Computed values

formula; symmetry; functional; energy of mixing from InAl4As2Sb3 and InAl4P2Sb3 in the Cm structure [meV/atom]
monoclinic InAl4AsPSb3; Cm; HSE06; 0.459